Calculated properties

diamond cubic Si, carbon-bismuth pair (C_Si–Bi_Si), charge +1, C3v symmetry, atom: the defect's C, with 3 Si and 1 Bi as neighbours / r²SCAN / on-site force constant (stiffest axis, with all other atoms held) 14.9 eV/Å² / on-site force constant (middle axis, with all other atoms held) 14.9 eV/Å² / on-site force constant (softest axis, with all other atoms held) 9.70 eV/Å²
baddeleyite (ZrO2), nitrogen dopant on an oxygen site (N_O), charge +4, at a 3-fold site of O, C1 symmetry, atom: the defect's N, with 2 O and 2 Zr as neighbours / r²SCAN / on-site force constant (stiffest axis, with all other atoms held) 43.0 eV/Å² / on-site force constant (middle axis, with all other atoms held) 29.1 eV/Å² / on-site force constant (softest axis, with all other atoms held) 4.79 eV/Å²
4H-SiC [P63mc], B on C's site next to interstitial F, 4H polytype, charge 0, Cs symmetry, atom: the defect's B, with 1 F and 3 Si as neighbours / r²SCAN / on-site force constant (stiffest axis, with all other atoms held) 29.1 eV/Å² / on-site force constant (middle axis, with all other atoms held) 28.4 eV/Å² / on-site force constant (softest axis, with all other atoms held) 19.7 eV/Å²
quartz (SiO2) [P3221, #154], sulfur-nitrogen pair (S_O–N_O), charge +1, C1 symmetry, atom: the defect's N, with 1 S and 2 Si as neighbours / r²SCAN / on-site force constant (stiffest axis, with all other atoms held) 40.3 eV/Å² / on-site force constant (middle axis, with all other atoms held) 26.1 eV/Å² / on-site force constant (softest axis, with all other atoms held) 6.51 eV/Å²
beta-Ga2O3 [C2/m, #12], vacancy-nitrogen pair (Va_Ga–N_O), charge +3, at a 4-fold site of Ga and a 3-fold site of O, C1 but nearly Cs symmetry, atom: the defect's N, with 3 O as neighbours / r²SCAN (remark: the defect's name may not fit its relaxed structure) / on-site force constant (stiffest axis, with all other atoms held) 44.0 eV/Å² / on-site force constant (middle axis, with all other atoms held) 39.8 eV/Å² / on-site force constant (softest axis, with all other atoms held) 17.3 eV/Å²
β-Si3N4, oxygen-phosphorus pair (O_i–P_Si), charge -1, Cs symmetry, atom: the defect's P, with 1 O and 3 N as neighbours / r²SCAN / on-site force constant (stiffest axis, with all other atoms held) 62.8 eV/Å² / on-site force constant (middle axis, with all other atoms held) 47.1 eV/Å² / on-site force constant (softest axis, with all other atoms held) 40.5 eV/Å²
rutile GeO2, interstitial hydrogen (H_i), charge +1, Cs symmetry, atom: the defect's H, with 1 O as neighbours / r²SCAN / on-site force constant (stiffest axis, with all other atoms held) 37.8 eV/Å² / on-site force constant (middle axis, with all other atoms held) 5.80 eV/Å² / on-site force constant (softest axis, with all other atoms held) 3.04 eV/Å² / harmonic zero-point energy with H less that with D 95 meV
monoclinic HfO2, nitrogen-nitrogen pair (N_i–N_i), charge -1, Ci symmetry, atom: one of the defect's two N, with 1 N and 3 Hf as neighbours / r²SCAN / on-site force constant (stiffest axis, with all other atoms held) 109.9 eV/Å² / on-site force constant (middle axis, with all other atoms held) 16.4 eV/Å² / on-site force constant (softest axis, with all other atoms held) 7.81 eV/Å²